Crystal  System  Functional  Remark  Result
gas-phase reaction Si(CH2tBu)F3 → SiF3 + CH2tBu  -  PBE0-D3(BJ)  -  bond dissociation enthalpy (BDE) at 298 K 396.8 kJ mol⁻¹; entropy of reaction, ΔS_rxn (T = 298 K, P = 1 bar) 193 J/(mol K)
*CNH2 → *CNH + *H on TaSi2(10-12) (Si-terminated)  -  harmonic transition-state theory on optB88-vdW//rev-vdW-DF2  the same calculation in rev-vdW-DF2 missed its lab check on barriers; the surface itself rearranges  decadic logarithm of the forward rate coefficient in s⁻¹ at 200 °C 4.7; decadic logarithm of the forward rate coefficient in s⁻¹ at 300 °C 6.3; decadic logarithm of the forward rate coefficient in s⁻¹ at 400 °C 7.4; base-10 logarithm of the per-site reverse rate constant in s⁻¹ at 300 °C and unit coverages 3.6
SiH2Cl* → SiH2* + Cl* step on the Ni-terminated δ-Ni2Si(100) slab (axes b < a < c)  -  rev-vdW-DF2  not checked against measurements  reaction energy with each species adsorbed separately 0.19 eV
amorphous InGaZnO4 (cooled at 3 K/ps)  In atom (neighbours O at 2.03, 2.19, 2.24, 2.26, 2.29 and 2.30 Å; nearest metal Zn at 3.21 Å; 2.68 Å from the defect) at interstitial H (charge +1; as a hydroxyl; nearest metals Ga at 2.5 Å, Ga at 2.6 Å, In at 2.6 Å, In at 2.7 Å and In at 2.7 Å)  HSE06 ΔSCF on r²SCAN geometries  not checked against measurements; a learned potential made the glass; without the cell's charged background, about 0.2 eV higher per unit of positive charge  In 3d chemical shift in binding energy, referenced to the average of all In sites in the defect-free film 0.27 eV
GaAs (F-43m) with C on 3.7% of the As sites (8.1×10²⁰ cm⁻³)  periodic array of neutral dopants, at the undoped r2SCAN lattice, no spin-orbit coupling  LAK on r²SCAN geometries  the same calculation in HSE06 missed its lab check  computed ΔEg (undoped host, same hole density, jellium background) 0.000 eV; optical band gap widening (undoped host, same hole concentration, jellium background) 0.453 eV; m*h,opt of the undoped host at matched carrier density with jellium compensation 0.433 mₑ; unscreened plasma frequency ħω_p (undoped host, same hole density, compensating jellium) 1.61 eV
cyclo[CH2CH2CHCHCH]/CoSi2(111) adsorption system (Si-terminated surface)  -  rev-vdW-DF2  -  total net Bader charge summed over the adsorbate atoms -0.88 e; ΔWF on adsorption, 1.12 nm² per adsorbate -0.79 eV; maximum harmonic vibrational wavenumber of the adsorbate 3005 cm⁻¹
Si(111), with one H on each top Si atom  etch step (*Si)GeF3 + H2O(g) → *SiH + GeF3(OH)(g) (H2O breaking the last Ge-Si back bond), 1.15 nm² cell  HSE06-D3(BJ)//r²SCAN+rVV10  its k-points omit Γ, so the gap may be too wide  computed band gap of the thin slab before the reaction step, including surface states 1.85 eV; energy of the highest occupied state of the initial slab, referenced to vacuum -6.23 eV; vacuum-aligned LUMO level of the starting slab -4.38 eV; computed Eg of the thin slab at the TS, surface states included 1.86 eV; computed thin-slab E_gap incl. surface states after reaction and desorption of any volatile product 1.85 eV; vacuum-referenced energy of the slab's highest occupied state after reaction and desorption of any volatile product -5.27 eV
amorphous In-Ga-Zn-O (In:Ga:Zn = 1:2:1)  Zn atom (bonded to 5 O; 3.00 Å from the defect) at interstitial H (charge -1; as H on metal; nearest metals Zn at 1.7 Å, In at 2.0 Å, In at 2.6 Å, Zn at 3.0 Å and Ga at 3.1 Å)  HSE06 on r²SCAN geometries  such values missed their lab check; a learned potential made the glass; usually not the lowest form at this charge  C_Q (e²qQ/h) of ⁶⁷Zn -18.4 MHz
the reaction Si2H6* → SiH3SiH2* + H* on Mo(110) precovered with 4.5 N(CH3)2 per nm²  1.12 nm² cell  harmonic transition-state theory on RPBE//rev-vdW-DF2  the saddle is mainly another motion than the bond's breaking  log10 of the unblocked reaction probability per gas-surface encounter at 300 °C (no blocking by the layer) -20.9
a-SiO2 with an OH site density of 4.1 sites/nm²  reaction [C2H2N3]* + Hf(NMe2)4 → NMe2* + [C2H2N3]Hf(NMe2)3 (Hf(NMe2)4 = tetrakis(dimethylamido)hafnium) at a full inhibitor layer of 1,2,4-triazole (bound by triazole + OH* → C2H2N3* + H2O; 3.4 per nm²), lateral cell area 1.45 nm², under 10 Pa of gas  transition-state theory on optB88-vdW//r²SCAN+rVV10  not checked against measurements; from a constrained structure, not a true saddle; one patch of a glass that a learned potential made; the slab has a lower form; with estimated vibrations  log10 of the site-normalized net reaction rate in s⁻¹ at 150 °C, with competing channels neglected -0.6; log10 of the site-normalized net reaction rate in s⁻¹ at 250 °C, with competing channels neglected -1.4; log10 of the site-normalized net reaction rate in s⁻¹ at 350 °C, with competing channels neglected -2.0
tetragonal (P42/nmc) HfO2 with In on 6.25% of the cation sites and Ta on 6.25% of the cation sites  stress-free, one quasi-random Hf28In2Ta2O64 cell  r2SCAN  the same calculation in r2SCAN+rVV10 missed its lab check  energy relative to the polar o-phase (Pca2_1) 70.9 meV per formula unit
a-SiO2-coated a-InGaZnO4 (model structure 2)  In atom (bonded to 5 O at 2.07 to 2.23 Å; 4.9 Å into the amorphous InGaZnO4 from the interface) in a stack  PBEsol ΔSCF on HSE06 geometries  atoms' shifts narrowly missed their lab check; one small model of the interface  indium 3d binding energy minus its average over the interior of the amorphous InGaZnO4 layer -0.15 eV; ΔEB(In 3d, initial state) relative to the amorphous InGaZnO4 interior mean -0.17 eV; electronic relaxation contribution to the In 3d BE shift from the average over interior indium atoms of the amorphous InGaZnO4 0.02 eV